{"compound": "gaseous InH2(OMe)⁻", "system": "doublet, anion of: dihydrido(methoxo)indium", "method": "ωB97X-D3(BJ)", "sum of Hirshfeld atomic spin populations over the methoxo ligand": 0.07}
{"compound": "gaseous InCl2(OMe)⁺", "system": "doublet, cation of: dichloro(methoxo)indium", "method": "ωB97X-D3(BJ)", "sum of Hirshfeld atomic spin populations over the methoxo ligand": 0.99}